Calculated properties

PBE run on MoGeSi in #107, (100) surface, 6.6 Å thin film finished: E_vac − EF = 4.6 eV
LDA run on MnP-type nickel monosilicide in #62, (100) surface, 10.4 Å thin film finished: E_vac − EF = 5.1 eV [lab value: NiSi (Pnma): work function 4.82 eV]